Calculated properties

At the HISS level, a Si dangling bond (backed by three Si, a model of the Pb1 centre) near the interface of nitrided SiO2 on Si(001) (0.6 Å into the Si from interface 2) (remark: one site in one model; one charge is only metastable; the same calculation in HSE06 failed its lab check) shows a (+1/0) charge transition level above the Si VBM of -0.02 eV.
According to HSE06, an interstitial H atom near the interface of a Si₄O₅N₂ layer on Si(001) (host a-Si₄O₅N₂, depth from interface 2: 1.9 Å, bonded neighbors: 1 N at q = +1, 1 Si at q = -1) (remark: one site in one model; its depth differs with its charge; this method missed its lab check) has a (+1/-1) charge transition level above the Si VBM of 1.11 eV, a CTL (+1/-1) depth below the Si CBM of 0.02 eV, a defect level (+1/-1) above EV of a-Si₄O₅N₂ of 3.38 eV and a conduction band minimum of amorphous Si₄O₅N₂ minus the (+1/-1) charge transition level of 2.62 eV.